First-principles data

At the r2SCAN+rVV10 level, the etch step (*O)3Ge(OH) + HCl(g) → (*O)3GeCl + H2O(g) (HCl replacing OH; Ge in place of the reacting Si atom) on OH-terminated SiO2(101) (α-cristobalite, single silanols, 4.9 OH nm⁻²) (simulation box with 1.63 nm² in-plane area) shows a calculated pre-reaction bandgap of the thin slab with surface states of 6.36 eV and a calculated band gap Eg of the thin slab after reaction (surface states included, any gas-phase product removed) of 6.13 eV.

At the r2SCAN+rVV10 level, the etch step (*Si)SiH3 + H(g) → *Si• + SiH4(g) (H• breaking the last Si-Si back bond) on hydrogen-terminated silicon (111) with one Si-H bond per top-layer atom (simulation box with 1.15 nm² in-plane area) (remark: its k-points omit Γ, so the gap may be too wide) shows a calculated pre-reaction bandgap of the thin slab with surface states of 1.43 eV and a calculated band gap Eg of the thin slab after reaction (surface states included, any gas-phase product removed) of 1.10 eV.